Calculated properties

1. the reaction Hf(CH3)2Cp2* → Hf(CH2)(CH3)Cp2* + H* on Hf/N-terminated HfN(100): optB88-vdW//rev-vdW-DF2 (remark: this method puts whole depositions too far uphill; an adsorbed state has a lower form, perhaps behind a barrier) energy change of the surface reaction, each species adsorbed on its own -0.55 eV